{"formula": "interstitial F at the coincidence interface of NiAl(110) with bcc Ta(110)", "case": "ground-state site, 1 solute atom / 0.70 nm², 2:3 surface-cell match, in-plane rotation 0°, strain in Ta 0.1% and 0.1%", "xc": "r2SCAN", "remark": "an idealized interface, with no sites tried inside the Ta", "shortest F-Ta distance from the solute [Å]": 2.13, "Bader charge of the F solute [e]": -0.87, "Voronoi volume of the F solute [Å³]": 11.7}
{"formula": "F at the coincidence interface of Ir(111) with Ta-terminated WC-type TaN(0001)", "case": "most stable site, one solute atom per 1.02 nm², matched at 16:13 surface cells, rotated by 13.9°, TaN strained by 2.7% and 2.7%", "xc": "r2SCAN", "remark": "an idealized interface, with no sites tried inside the TaN", "shortest F-Ta distance from the solute [Å]": 2.05, "shortest F-N distance from the solute [Å]": 2.43, "Bader charge of the F solute [e]": -0.79, "Hirshfeld magnetic moment of the F solute [μB]": 0.00, "Voronoi volume of the F solute [Å³]": 11.4}